DFT results

r²SCAN predicts that Bi4SnSe4 (C2/m) (remark: doubtful: the gap is so narrow that the bands may be crossed or inverted) has a theoretical Eg^dir of 0.061 eV. GW (G0W0 from r²SCAN) predicts that CsLiZrF6 (P312) (-1.5% biaxial strain in the (0001) plane) has a theoretical Eg^dir of 10.73 eV. HSE predicts that Ba2ZrS2Te2 (I4/mmm) (+1.5% uniaxial strain along [001]) has a theoretical Eg^dir of 0.631 eV, an E(ε) − E(0) of 1.248 meV per atom and a σ (uniaxial, tension positive) of 0.957 GPa. r²SCANh predicts that MgP4O8 (P-1) has a theoretical Eg^dir of 1.705 eV and a median optical excitation energy of 8.266 eV. DD-r²SCANH gives Ba4AsI5 (Immm) a theoretical Eg^dir of 2.792 eV. HSE predicts that La3TaSe7 (Cmcm) has a theoretical Eg^dir of 1.393 eV. HSE06@PBE gives SnZnSSe (R3m) a theoretical Eg^dir of 1.646 eV. r²SCAN predicts that Sr2CrTaO6 (P4/mbm) (spins alternating (100) planes) has a theoretical Eg^dir of 1.259 eV.